First-principles data

r2SCAN+rVV10 predicts that SnTcBr6 (No. 12) has a total magnetic moment per atom of 0.0 μ_B/atom.